- PtCuAl, (110) film, about 8 Å thick, with Ni for the outermost Cu: HISS calculated energy gap 0.00 eV
- Mg4Ac4Ge4IBr3 in Pm: B3PW91 calculated energy gap 1.81 eV